Simulation summary

formula & symmetry & system & method & remark & result \\
\hline
orthorhombic HfO₂(100)/amorphous SiO₂ stack & - & Si atom (bonded to 4 O at 1.58 to 1.61 Å; 5.9 Å into the amorphous SiO2 from the interface) (the higher in binding energy of 2 such) in a stack & PBEsol ΔSCF on HSE06 geometries & atoms' shifts narrowly missed their lab check; one small model of the interface; the frozen core made Si's shifts 12% too large in test molecules & core-level Si 2p binding-energy shift (relative to the mean line inside the amorphous SiO2) 0.00 eV; initial-state part of the Si 2p shift (relative to the mean line inside the amorphous SiO2) -0.05 eV; final-state (screening) part of the Si 2p shift (relative to the mean line inside the amorphous SiO2) 0.05 eV \\
non-crystalline Ga₂O₃ & - & O atom (bonded to 3 Ga; 2.56 Å from the defect) at an O vacancy holding two H (charge 0; as two H on metals; the missing O was bonded to 3 Ga; nearest metals Ga at 1.7 Å, Ga at 1.9 Å, Ga at 2.1 Å, Ga at 2.9 Å and Ga at 3.2 Å) & HSE06 on r2SCAN geometries & such values missed their lab check; a learned potential made the glass & quadrupole coupling C_Q of ¹⁷O 6.93 MHz \\
step in which adsorbed CH₂CHCCH₂ and adsorbed O react to give adsorbed CH₂CHCCH and adsorbed OH on Mo(110) & - & - & rev-vdW-DF2 & this method missed its lab check; a lower path, on which other bonds change too, may exist & activation barrier from the separately adsorbed reactants 1.57 eV \\
the gas-phase dissociative electron attachment e⁻ + CoBr(CO)2 → CoBr(CO)⁻ + CO & - & - & CCSD(T)//ωB97X-D3(BJ) & not checked against measurements & thermochemical threshold energy at 0 K -1.05 eV \\
4H-SiC & P6₃mc & interstitial Fe atom (Feᵢ), 4H polytype, charge +1, spin 3/2, about C3v symmetry, nucleus: Si with 4 C at 1.86 to 1.88 Å, 3.93 Å from the atom with the most spin, mean of 3 alike & PBEsol on HSE06 geometries & the isotropic part lacks core polarization & isotropic ²⁹Si hyperfine coupling a -11.6 MHz; axial ²⁹Si hyperfine coupling b (A∥ = a + 2b) -1.45 MHz \\
neutral W atom interacting with a neutral Pt atom in vacuum & - & lowest electronic state obtained, classical binary collision, repulsive part of the potential only, energy in the centre-of-mass frame & scalar-relativistic r2SCAN & not checked against measurements & momentum-transfer cross section (at 100 eV) 5.25 Å²; momentum-transfer cross section (at 300 eV) 3.60 Å²; momentum-transfer cross section (at 1000 eV) 2.19 Å²; momentum-transfer cross section (at 3000 eV) 1.30 Å² \\
formation of H₂O and SiH(GeH₃)(SiH₃)(OGeH₃) from H₂O₂ and SiH(GeH₃)₂(SiH₃) in aqueous solution & - & 1 M undissociated species in pure water, implicit solvent only & LC-ωPBE-D3(BJ)/SMD//B3LYP-D4 & checked against only a few measurements & Gibbs energy of reaction at 25 °C -400.0 kJ/mol \\
amorphous HfO₂ bearing 6.7 OH groups per square nanometer & - & surface O atom (bonded to 2 H and Hf; donating 2 H bonds to O; 1.4 Å below the adsorbate-free surface's top heavy atom) beside intact adsorbed CF3COOH, surface coverage 0.84 nm⁻² & PBEsol ΔSCF on r2SCAN+rVV10 geometries & its lab check passed, but had no case like this; one small patch, and a learned potential made the glass; at best metastable, as a reacted form is lower; a bond of the surface opens & core-level O 1s binding energy (from the vacuum level of the adsorbate-free surface, calibrated to one measured line) 537.39 eV; core-level O 1s binding-energy shift (relative to the substrate's own line) 2.88 eV \\
the gas-phase reaction Ru(C2H5)Cp(CO) + SiF(OH)(OSiH3)2 → RuH(OSiF(OSiH3)2)(C2H5)Cp(CO) & - & second reactant: a molecular model of a silanol beside a fluoride; surface modeled: silica & r2SCAN-D4//ωB97X-D3(BJ) & not checked against measurements; a species has a lower, rearranged form & reaction enthalpy at 298 K -0.7 kJ/mol \\
orthorhombic GeSe & - & As-for-Se substitution (As_Se) & r2SCAN+rVV10 & - & distance from the As atom to its nearest neighbour, Ge (charge 0) 2.49 Å; displacement of the As atom from the lattice site (charge 0) 0.13 Å; distance from the As atom to its nearest neighbour, Ge (charge -1) 2.49 Å; displacement of the As atom from the lattice site (charge -1) 0.17 Å \\
unsaturated bond on Si coordinated by two Si atoms and one O atom close to where the HfO₂/SiO₂ film meets the Si(001) surface (model 2) & - & 0.5 Å into the Si from interface 4, the lower (001) face of Si against SiO2, total charge 0, reaction: Si• + H2 → Si-H + H & r2SCAN + transition-state theory with a kT/h prefactor & one path at one site in one model; the released atom ends up bonded, not free; the same calculation in HSE06 missed its lab check & log10 of the zero-point-corrected forward rate per second (at 125 °C) 2.7; log10 of the zero-point-corrected forward rate per second (at 400 °C) 7.1; log10 of the zero-point-corrected reverse rate per second (at 125 °C) 1.0; log10 of the zero-point-corrected reverse rate per second (at 400 °C) 6.1 \\
clean (100)-oriented aluminum surface & - & recoil ejection of Al from the surface, kick 25° from the outward normal at a random open azimuth to the Al atom, which has 8 Al-Al bonds to the surface and is outermost, 1.27 nm² cell at 0 K, one trajectory after a recoil of 5.666 eV & r2SCAN molecular dynamics & - & force pulling the Al back (at 9.88 fs) 0.76 eV/Å; force pulling the Al back (at 18.82 fs) 0.79 eV/Å; force pulling the Al back (at 28.19 fs) 0.91 eV/Å; force pulling the Al back (at 38.02 fs) 1.06 eV/Å; force pulling the Al back (at 50.18 fs) 1.17 eV/Å; force pulling the Al back (at 61.33 fs) 1.20 eV/Å \\
neutral C atom interacting with a neutral Hf atom in vacuum & - & lowest-lying state found, measured from the free-atom dissociation limit & scalar-relativistic LDA & not checked against measurements; lacks spin-orbit coupling, which matters here & interaction energy (0.8 Å apart) 117.1 eV; interaction energy (0.9 Å apart) 66.50 eV; interaction energy (1 Å apart) 37.20 eV; interaction energy (1.1 Å apart) 19.41 eV; interaction energy (1.2 Å apart) 8.921 eV; interaction energy (1.3 Å apart) 2.566 eV \\
amorphous Al₂O₃ surface bearing 7.2 OH groups per nm² & - & reaction O-H* + Mo(PhEt)2 → O-Mo(PhEt)(PhEt·H)* (Mo(PhEt)2 = bis(ethylbenzene)molybdenum) at a full inhibitor layer of bis(dimethylamino)dimethylsilane (bound by SiMe2(NMe2)2 + H* → SiC4H12N* + C2H7N; 1.8 per nm²), less one molecule per cell,, 1.11 nm² periodic slab, gas held at 10 Pa & transition-state theory on optB88-vdW//r2SCAN+rVV10 & not checked against measurements; an unconfirmed saddle; one patch of a glass that a learned potential made; the slab has a lower form; with estimated vibrations & log10 of the reverse rate constant in s⁻¹ (250 °C) 9.5 \\
zincblende InAs & F-43m & Cr-for-In substitution (Cr_In) & r2SCAN+rVV10 & - & Bader charge of the Cr atom (defect charge +1) 1.04 e; Bader charge of the Cr atom (defect charge 0) 1.02 e \\
H_i near the a-ZrO₂/a-Al₂O₃ interface & - & distance to interface 1 = 2.7 Å, in a-Al₂O₃, CN(O) = 1 at q = +1, CN(Al) = 1 at q = -1 & DFT-HSE06 & one site in one model & net spin moment (charge state 0) 1 μB; intrinsic atomic orbital (IAO) charge of the H atom (charge state 0) 0.06 e; largest Hirshfeld spin of one atom, on H (charge state 0) 0.48 μB \\
reaction Ru(dmbd)* + O* → Ru(CH3C(CH)C(CH2)CH3)* + OH* on Ru(10-11) & - & dmbd: 2,3-dimethylbutadiene & r2SCAN+rVV10//rev-vdW-DF2 & this method puts whole depositions too far uphill & reaction energy (each species adsorbed separately) 0.16 eV \\
Rh1 Si1 & P2₁3 & isolated [100] nanowire with a diameter of 0.59 nm, made, 10 atoms per unit cell, composition Rh₅Si₅ & RPBE on rescaled r2SCAN geometries & not checked against measurements; partly reconstructed from the ideal cut & excess energy over the bulk crystal (0 K) 0.729 eV/atom; excess energy per nominal surface area (0 K) 1.31 J/m² \\
diamond cubic Si & - & As–Pt complex (As_Si–Pt_Si), charge 0, spin 1/2, about Cs symmetry, nucleus: Si with 3 Si at 2.34 to 2.36 Å and 1 As at 2.38 Å, 3.88 Å from the atom with the most spin, mean of 2 alike & r2SCAN on HSE06 geometries & - & net spin on the atom (in its Voronoi cell) 0.018 electrons \\
Ga1 In1 O4 Zn1 & R3m & Sr-for-Ga substitution (Sr_Ga), dopant-favourable growth limit, (Δμ_Sr, Δμ_Ga) = (-5.3, -3.76) eV with respect to the elements & r2SCAN with HSE06 band edges + a polaron self-interaction correction & not converged with the cell's size; not checked against measurements & formation energy with Fermi level at valence band top (charge 0) 3.29 eV \\
gas-phase dissociation PCl2(NHMe) → PCl(NHMe) + Cl & - & - & CCSD(T)//ωB97X-D3(BJ) & not checked against measurements & bond dissociation energy at 0 K 3.49 eV \\
freestanding Hf₀.₅Zr₀.₅O₂ membrane with (001) faces and 12 cation layers, derived from the polar oIII polymorph (Pca2_1) & - & polarization axis c, Hf/Zr/Hf/Zr plane sequence, bare slab, positive and negative faces refer to the as-cut polarization & r2SCAN+rVV10 & not checked against measurements; the film left that phase as it relaxed, and what it became depends on the search & mean bond length of O bound to 2 cations (at the polarization's negative face) 2.03 Å; mean Bader charge of O bound to 2 cations (at the polarization's negative face) -1.27 e; mean bond length of O bound to 3 cations (at the polarization's negative face) 2.05 Å; mean Bader charge of O bound to 3 cations (at the polarization's negative face) -1.28 e; mean bond length of O bound to 4 cations (at the polarization's negative face) 2.25 Å; mean Bader charge of O bound to 4 cations (at the polarization's negative face) -1.37 e \\
the gas-phase dissociation GaO → Ga + O & - & - & B2GP-PLYP-D3(BJ)//ωB97X-D3(BJ) & not checked against measurements & bond dissociation energy at 0 K 3.99 eV \\
reaction O2* → 2 O* on Ru/Si-terminated CsCl-type RuSi(110) precovered with 13.4 O per nm² & - & in-plane cell area 0.97 nm² & rev-vdW-DF2 & this method missed its lab check on clean surfaces' barriers; the layer has a lower arrangement that the search missed; the surface itself rearranges; the layer rearranges into a higher form than its reference, and a lower one may exist; may include a further rebuilding of the surface; the path may rise further; any barrier to entering the layer is left out; only an estimate, as no saddle converged & energy of the transition state relative to the gas-phase reactant -2.15 eV \\
neutral As atom interacting with a neutral Pt atom in vacuum & - & lowest-lying state found, measured from the free-atom dissociation limit & scalar-relativistic PBE0 & not checked against measurements; lacks spin-orbit coupling, which matters here & interaction energy (1.8 Å apart) -0.421 eV; interaction energy (2 Å apart) -2.937 eV \\
H absorbed interstitially just under the Si-terminated IrSi(011) surface & - & axes b < a < c, 1.3 H atoms/nm², most stable site 2.15 to 4.3 Å deep & r2SCAN+rVV10 on rescaled rev-vdW-DF2 geometries & the same calculation in rev-vdW-DF2 missed its lab check on pure metals & absorption energy (H taken from gaseous ½ H2, negative if exothermic) 0.63 eV; energy relative to H on the surface 1.16 eV \\
loss of Cl⁺ from gas-phase SiCl(NH₂)₃⁺ leaving neutral Si(NH₂)₃ & - & - & ωB97M-V//ωB97X-D3(BJ) & not checked against measurements & dissociation energy at 0 K 9.19 eV \\
H interstitial in 3:2:1 (In:Ga:Zn) amorphous In-Ga-Zn oxide & - & q = -1, H–Ga = 1.70 Å, H–In = 1.83 Å, nearest O at 2.31 Å from H & DFT-r2SCAN & a learned potential made the glass; this method's wavenumbers just missed their lab check & highest harmonic wavenumber of H 1763 cm-1; Bader charge of H -0.45 e \\
amorphous In-Zn-O (In:Zn = 1:1) containing one interstitial N₂ molecule & - & charge 0, as an N2 molecule, with N bonded to Zn at 2.37 Å, and N bonded to Zn at 2.17 Å, Zn at 2.36 Å & DFT-r2SCAN & a learned potential made the glass & N-N bond length 1.105 Å; highest harmonic wavenumber of the defect's atoms, with the host held 2245 cm-1; mean Bader charge of that N -0.12 e \\
polar orthorhombic (Pca21) HfO2 with Y on 12.5% of the cation sites and Ta on 12.5% of the cation sites & - & stress-free, one quasi-random Hf24Y4Ta4O64 cell, uniform polarization reversal with the polar and spacer layers swapping roles & HSE06 on r2SCAN+rVV10 geometries & another path to the same state is lower & calculated band gap (at the transition state) 5.76 eV \\
CCCC(ads) on RuAl(100) with Al termination & - & - & optB88-vdW//rev-vdW-DF2 & the same calculation in rev-vdW-DF2 missed its lab check & formation energy (against CH4(g) and H2(g)) 7.68 eV \\
a free-standing (101) film of 6 cation layers cut from rutile (P42/mnm) GeO2 & - & 2×1 cell, with 1 NH3 taken up on each face per 46 Å² cell & r2SCAN+rVV10 & not checked against measurements & change from the bulk in the spacing between cation layers 1 and 2 (counted from the surface, mean of both faces) -1.6 %; change from the bulk in the spacing between cation layers 2 and 3 (counted from the surface, mean of both faces) 0.6 %; change from the bulk in the spacing between cation layers 3 and 4 (counted from the surface, mean of both faces) -0.2 % \\